Calculated properties

r2SCAN+rVV10 predicts that C10H5Cl4NS2 [P21] has a n(C 2p) per atom summed over filled states of 2.7, a mean energy of the filled carbon 2p states measured from the valence band edge of -5.09 eV, a n(H 1s) per atom summed over filled states of 0.7, a mean energy of the filled hydrogen 1s states measured from the valence band edge of -6.17 eV, a n(N 2p) per atom summed over filled states of 3.5 and a mean energy of the filled nitrogen 2p states measured from the valence band edge of -3.82 eV.
DFT-r2SCAN gives LaSc2Ga3 [P4/mmm] a n(La 5d) per atom summed over filled states of 2.3, a lanthanum 5d band centre (filled states only, Fermi level at zero) of -2.03 eV, a n(La 4f) per atom summed over filled states of 0.2, a lanthanum 4f band centre (filled states only, Fermi level at zero) of -1.09 eV, a n(Sc 3d) per atom summed over filled states of 1.9 and a scandium 3d band centre (filled states only, Fermi level at zero) of -1.90 eV.
r2SCAN+rVV10 predicts that CsMgZnCl5 [C2/c] has a n(Cs 5p) per atom summed over filled states of 6.0, a mean energy of the filled cesium 5p states measured from the valence band edge of -5.49 eV, a n(Zn 3d) per atom summed over filled states of 10, a mean energy of the filled zinc 3d states measured from the valence band edge of -4.78 eV, a n(Cl 3p) per atom summed over filled states of 5.7 and a mean energy of the filled chlorine 3p states measured from the valence band edge of -1.18 eV.
r2SCAN+rVV10 gives AsHSe2 [P-1] a n(As 4s) per atom summed over filled states of 1.8, a mean energy of the filled arsenic 4s states measured from the valence band edge of -11.00 eV, a n(As 4p) per atom summed over filled states of 2.8, a n(H 1s) per atom summed over filled states of 0.6, a mean energy of the filled hydrogen 1s states measured from the valence band edge of -5.48 eV and a n(Se 4p) per atom summed over filled states of 4.3.